DFT results

NiPt3Pd2Au2 (space group Fmm2), +1.5% biaxial strain in the (010) plane
functional: DFT-PBE
length of lattice vector a: 5.618 Å
b lattice parameter: 9.264 Å
c-axis lattice parameter: 9.782 Å
mass density: 16.32 g cm⁻³
average nearest-neighbor distance: 2.765 Å
minimum distance from Ni to its nearest neighbors: 2.720 Å

YSc2N3 (space group P-3m1)
functional: DFT-PBE
average volume per atom: 12.6 Å^3/atom

WVS2Se2 (space group P3m1)
functional: DFT (LDA)
remark: doubtful
average volume per atom: 17.6 Å^3/atom

Mg4As2Se (space group P-6m2)
functional: optB88-vdW
calculated lowest direct band-gap energy E_dir: 0.389 eV

zinc telluride (ZnTe)
functional: DFT-HSE06
calculated lowest direct band-gap energy E_dir: 2.252 eV
experiment: band gap = 2.3 eV (zincblende)

Au2HgSiS4, 2D sheet
functional: HSE06@PBE
electron affinity: 4.22 eV

Ni7Co2Fe3 (space group Pmmm)
functional: EAM (force field)
Voigt–Reuss–Hill shear modulus: 65.72 GPa
isotropic Young's modulus in the Voigt–Reuss–Hill (VRH) scheme: 173.4 GPa

antiperovskite MgCCo3 (space group Pm-3m), nonmagnetic calculation
functional: DFT-r2SCAN
near-Fermi-level density of states (DOS, window half-width ≈ 0.4 eV): 0.819 states/eV per atom